Computed values

Crystal & System & Functional & Remark & Log10 of the rate of crossing the barrier in s⁻¹ (from the gas at 1 Torr, per free site, 25 °C) & Log10 of the rate of crossing the barrier in s⁻¹ (from the gas at 1 Torr, per free site, 250 °C) & Log10 of the rate of crossing the barrier in s⁻¹ (from the gas at 1 Torr, per free site, 600 °C) & Log10 of the rate constant of crossing the barrier in s⁻¹ (from the adsorbed state, 25 °C) & Log10 of the rate constant of crossing the barrier in s⁻¹ (from the adsorbed state, 250 °C) & Log10 of the rate constant of crossing the barrier in s⁻¹ (from the adsorbed state, 600 °C) \\
\hline
geminal-silanol-terminated α-quartz SiO₂(0001) (9.7 OH nm⁻²) & etch step (*O)SiF3 + CH3F(g) → *OCH3 + SiF4(g) (CH3F breaking the last Si-O back bond; once the site has reacted with 1 HF), in-plane cell area of 1.44 nm² & transition-state theory on rev-vdW-DF2//r2SCAN+rVV10 & r2SCAN+rVV10 missed its lab check on barriers; other bonds change too & -58.9 & -33.2 & -19.3 & -55.1 & -27.2 & -12.4 \\